Sn-doped Si (Fd-3m, 2.3×10²⁰ cm⁻³, 0.463 at.% substitutional Sn), periodic array of neutral dopants, at the undoped r2SCAN lattice, site symmetry -43m / r²SCAN (remark: not checked against measurements) / mean NN distance d$_{NN}$ of Sn 2.532 Å / displacement Δr of Sn relative to the host lattice site 0.00 Å / mean nearest-neighbour distance at the substitution site in the pristine host 2.357 Å
InP (F-43m) with Sn on 1.56% of the In sites (3.1×10²⁰ cm⁻³), periodic array of neutral dopants, at the undoped r2SCAN+rVV10 lattice, site symmetry -43m / r²SCAN (remark: not checked against measurements) / mean NN distance d$_{NN}$ of Sn 2.560 Å / displacement Δr of Sn relative to the host lattice site 0.00 Å / mean nearest-neighbour distance at the substitution site in the pristine host 2.549 Å
zinc-blende SiC (3C, F-43m) containing 4.5×10²⁰ Sn atoms/cm³ in place of 0.926% of the C atoms, periodic array of neutral dopants, at the undoped r2SCAN lattice, site symmetry -43m / r²SCAN (remark: not checked against measurements) / mean NN distance d$_{NN}$ of Sn 2.283 Å / displacement Δr of Sn relative to the host lattice site 0.00 Å / mean nearest-neighbour distance at the substitution site in the pristine host 1.887 Å